First-principles data

Compound	System	Method	Remark	Result
pristine TiN(100)	MoCl5 adsorbed on a full inhibitor layer of p-toluidine (bound by toluidine → C7H8N* + ½ H2; 5.6 per nm²), 1.78 nm² supercell	r²SCAN+rVV10	not checked against measurements; the adsorbed precursor is ionized, so this holds only at about one per cell	molecular adsorption energy (negative if bound) -1.34 eV
bare (110) face of tungsten	NH3 adsorbed on a full inhibitor layer of butanethiol (bound by BuSH → C4H9S* + ½ H2; 6.1 per nm²), 1.48 nm² supercell, gas pressure 10 Pa	transition-state theory on r²SCAN+rVV10	this method missed its lab check on layers' densities and losses; includes a rearrangement of the surface	log10 of the equilibrium fractional coverage by the intact molecule, ignoring reactions (250 °C) -11.8